Computed values

Calculations on a neutral Co vacancy defect (next to 6 Co, 2 V and 4 Zn) in Zn2Co5V (I4/mmm, tetragonal) (32-atom supercell, elemental reference states) with r2SCAN (remark: doubtful) yield a formation energy of -1.70 eV.

Calculations on a neutral Si vacancy defect (site 2 of 3) in Co7PtSi3Ge (Pm, monoclinic) (24-atom supercell, elemental reference states) with HSE06 (remark: doubtful: it includes the strain energy of another functional's geometry) yield a formation energy of 0.55 eV.

With r2SCAN+SOC, we obtain for a neutral Tl vacancy defect in WTl2Cl4Br2 (C2/m, monoclinic) (36-atom supercell, elemental reference states) (remark: doubtful: it includes the strain energy of another functional's geometry) a formation energy of 0.72 eV.

With r2SCAN+D3(BJ), we obtain for a neutral I-on-V antisite in a sheet of MgVI4 (36-atom cell, from the pure elements) (remark: doubtful: it includes the strain energy of another functional's geometry) a formation energy of 4.00 eV.

With r2SCAN+rVV10, we obtain for a neutral Mn-on-Mo antisite defect (site 1 of 3) in MnMo5Nb6 (Immm, orthorhombic) (24-atom supercell, elemental reference states) a formation energy of 0.43 eV.

Calculations on a neutral Ir vacancy defect in Ir2SrB2 (Fddd, orthorhombic) (30-atom supercell, elemental reference states) with HSE06 (remark: doubtful: it includes the strain energy of another functional's geometry) yield a formation energy of 3.34 eV.

Calculations on a neutral Mo vacancy (site 1 of 3) in Ta4WMo5 (P4/mmm) (40-atom cell, from the pure elements) with r2SCAN+SOC (remark: doubtful: it includes the strain energy of another functional's geometry) yield a formation energy of 3.55 eV.

Calculations on a neutral Ca-on-Se antisite defect (next to 6 La) in La3CaSe4 (Pm-3m, cubic) (32-atom supercell, elemental reference states) with PET-MAD-S 1.6 (machine-learned potential) yield a formation energy of 7.69 eV.

With MACE-MPA-0 (machine-learned potential), we obtain for a neutral O interstitial in Ge3Sb2Se3Te3 (P1) (33-atom cell, from the pure elements) (remark: doubtful: it includes the strain energy of another functional's geometry) a formation energy of -1.44 eV.

With r2SCAN, we obtain for a neutral Ta vacancy defect in MoW6Ta (Cmmm, orthorhombic) (32-atom supercell, elemental reference states) a formation energy of 4.43 eV.

With r2SCAN+rVV10, we obtain for a neutral Sn vacancy defect in Sn3CoIr2Sc3 (P-62m, hexagonal) (27-atom supercell, elemental reference states) (remark: doubtful: it includes the strain energy of another functional's geometry) a formation energy of 3.07 eV.

Calculations on a neutral O vacancy defect (next to 1 Al and 2 Ga) in ordered InGa0.5Al0.5O3 (P1, triclinic) (30-atom supercell, elemental reference states) with MACE-MPA-0 (machine-learned potential) yield a formation energy of 4.57 eV.

With r2SCAN, we obtain for a neutral Hg vacancy defect (site 1 of 4) in Hg7STe6 (I-4m2, tetragonal) (28-atom supercell, elemental reference states) a formation energy of 1.74 eV.

With LDA, we obtain for a neutral Mg interstitial in Mg2Cd3S4Te (R3m) (40-atom cell, from the pure elements) (remark: doubtful: it includes the strain energy of another functional's geometry) a formation energy of 1.29 eV.

Calculations on neutral B at an interstitial site in Rh3Y2Si (R-3m, rhombohedral) (24-atom supercell, elemental reference states) with LDA (remark: doubtful: it includes the strain energy of another functional's geometry) yield a formation energy of 1.00 eV.

With r2SCAN, we obtain for a neutral Al-on-Ru antisite in TiRuNiAl (F-43m) (32-atom cell, from the pure elements) a formation energy of 1.52 eV.